BePr₃PSe₄ (space group #215) by PBEsol => volume per atom 26 Å^3/atom